First-principles data

Si_2O≡Si dangling bond near the Si(001)/Al2O3 interface, 0.6 Å into the Si from interface 1, the upper (001) face of Si against Al2O3, total charge 0, reaction: Si• + HF → Si-F + H by DFT (r2SCAN) (remark: one path at one site in one model; not checked against measurements) => reaction energy from separated reactants to separated products 0.09 eV
amorphous GeSe network, reaction Ge-Se + HCl → Ge-Cl + H-Se of one molecule with one Ge-Se bond, for a representative 2.4 Å Ge–Se bond, attacked Ge coordinated by 2 Se and 2 Ge, leaving Se by 2 Ge, Ge–Se–Ge angle 96° by rev-vdW-DF2 on r2SCAN+rVV10 geometries (remark: barely checked against measurements; a learned potential made the glass; other bonds change too; probably about 0.2 eV too low, to judge by coupled cluster on molecules; the highest of 2 saddles; the attacked bond doesn't fully break) => transition-state energy (relative to the free gas and the empty glass) 0.90 eV, activation barrier (from the molecule's lowest state beside the bond) 0.85 eV
amorphous InGaO_x (In/Ga = 2/1), O atom (bonded to 3 In and 1 Ga; 3.63 Å from the defect) at interstitial H (charge -1; as a hydroxyl; nearest metals Ga at 2.4 Å, In at 2.7 Å, In at 2.8 Å, Ga at 2.8 Å and In at 3.0 Å) by DFT (r2SCAN) (remark: such values missed their lab check; a learned potential made the glass; it may ionize in a larger cell; metals trap two of the electrons, and in HSE06 such forms are almost never as stable as charge +1) => quadrupole coupling C_Q of ¹⁷O 3.28 MHz, field-gradient asymmetry η 0.59
pyridine adsorbed on TiN(111), with a full layer of F in the places of the next N, coverage 1.08 per nm², intact by r2SCAN+rVV10 (remark: an idealized termination) => deformation energy of the surface 0.01 eV, deformation energy of the adsorbate 0.00 eV, interaction energy of the deformed adsorbate and surface -0.46 eV, nonlocal dispersion term of the adsorption energy -0.34 eV
HfO2/SiO2 on strained Si0.75Ge0.25(001) with the in-plane lattice constant of Si, Si atom (bonded to 1 H at 1.48 Å, 2 Si at 2.35 Å and 1 Ge at 2.39 Å; bonded to the added H; 1.5 Å into the Si0.75Ge0.25 from the Si0.75Ge0.25/SiO2 interface at the channel's upper face) at a Si vacancy with added 2 H (charge 0; 2.5 Å into the Si0.75Ge0.25 from the Si0.75Ge0.25/SiO2 interface at the channel's upper face) in a stack by r2SCAN ΔSCF on HSE06 geometries (remark: atoms' shifts narrowly missed their lab check; one small model of the interface; the alloy is an ordered stand-in; the frozen core made Si's shifts 12% too large in test molecules) => core-level Si 2p binding-energy shift (relative to the same atom without the defect) -0.14 eV
supported manganese cluster of 4 atoms on uncovered CoSi2(111) (Si-Co-Si trilayer-terminated), energetically best mounded or standing shape by r2SCAN+rVV10 => shortest Mn-Mn distance within the cluster 2.66 Å, shortest distance to a surface Co atom 2.40 Å, net Bader charge on the cluster 1.46 e, net Hirshfeld spin moment on the cluster 8.0 μB, adhesion energy against the free cluster frozen in this shape (positive if bound) 7.85 eV
GaN(0001) with 0.75 ML OH and 0.25 ML H2O on the uppermost Ga atoms (ML per top Ga), reaction O-H* + Si2Cl6 → O-Si(SiCl3)Cl2* + HCl (first ligand exchange; SiCl3 = trichlorosilyl), cell cross-section 1.05 nm² parallel to the surface by transition-state theory on ωB97M-V//r2SCAN+rVV10 (remark: r2SCAN+rVV10 missed its lab check on barriers; the polar slab has an unscreened field) => log10 of the rate of crossing the barrier in s⁻¹ (from the gas at 1 Torr, per free site, 100 °C) -2.3, log10 of the rate of crossing the barrier in s⁻¹ (from the gas at 1 Torr, per free site, 200 °C) -2.0, log10 of the rate of crossing the barrier in s⁻¹ (from the gas at 1 Torr, per free site, 300 °C) -1.7, log10 of the rate of crossing the barrier in s⁻¹ (from the gas at 1 Torr, per free site, 400 °C) -1.5
regular Si-Si bond with 2 added H in the interfacial region of Si4O5N2 on Si(001), d_int = 0.1 Å (in a-Si4O5N2, from interface #2) by HISS (remark: one site in one model; a lower state of another sort isn't counted; not checked against measurements) => passivation reaction energy (negative if exothermic) exchanging atoms with H2 molecules (Fermi level at mid-gap of Si) 0.52 eV
gaseous GaMe3(PMe3), name: trimethyl(trimethylphosphine)gallium by G0W0@ωB97X-D3(BJ)//ωB97X-D3(BJ) => binding energy of occupied level 1 (counted from the highest, with levels of like energy grouped) 8.8 eV
interstitial H in amorphous In-Si oxide (In:Si = 14:1), charge -1, as a hydroxyl whose O is bonded to In at 2.12 Å, In at 2.29 Å, In at 2.31 Å, with the next O 1.56 Å from H by DFT (r2SCAN) (remark: a learned potential made the glass; this method's wavenumbers just missed their lab check) => harmonic O-H stretch wavenumber 2893 cm-1, O-H bond length 1.003 Å, Bader charge of H 0.62 e
carbon on oxygen's site with extra fluorine near the interface of amorphous SiO2 on amorphous InGaZnO4, model 2, d_int = 6.6 Å (in a-InGaZnO4, from interface #1) by HISS (remark: one site in one model; includes a wider rearrangement of the stack; an unsure charge correction; not checked against measurements) => binding energy (positive if bound) relative to a free F atom (Fermi level at the VBM of amorphous InGaZnO4) 0.58 eV, binding energy (positive if bound) relative to a free F atom (Fermi level at mid-gap of amorphous InGaZnO4) 2.36 eV
F-Si(100)(2×1) with one Si-F bond on each dimer atom, one impact of a neutral 25 eV Ne atom, incident along the surface normal, aim point 0.1 Å from the topmost Si, trajectory 0.59 Å from F (1.5 Å above the top) and 0.10 Å from a top Si, T = 0 K, depth measured down from the topmost host atom (negative above) by r2SCAN molecular dynamics (remark: one trajectory, not a mean) => kinetic energy of the slab (at 200.4 fs) 7.53 eV, kinetic energy of the slab (at 407.8 fs) 5.98 eV
the reaction CH2OH* → HCHO* + H* on Al-terminated Ni2Al3(10-11) by RPBE//rev-vdW-DF2 (remark: not checked against measurements) => reaction energy (each species adsorbed separately) -0.80 eV
VN [P-6m2], interstitial Na by PBEsol on r2SCAN geometries (remark: not checked against measurements; a structure wasn't relaxed in its final electronic state) => solution energy (against bulk Na) 11.93 eV
one Y atom on free-standing monolayer 1H-MoTe2 with one Mo vacancy, at its deepest site by r2SCAN+rVV10 => distance from the sheet's mid-plane 0.00 Å, Bader charge of Y 1.66 e, Hirshfeld moment of Y 0.15 μB, net spin moment 3 μB, shortest Y-Te distance 2.94 Å
BiSbTe3 [P2/m], B_Te, ordered alloy, 2n site, 1 Sb + 2 Bi nearest neighbours at a mean 3.04 Å by DD-RSH-CAM (remark: this charge state isn't settled) => distance from the B atom to its nearest neighbour, Te (charge -1) 2.29 Å, displacement of the B atom from the lattice site (charge -1) 0.37 Å, distance from the B atom to its nearest neighbour, Te (charge -3) 2.27 Å, displacement of the B atom from the lattice site (charge -3) 0.49 Å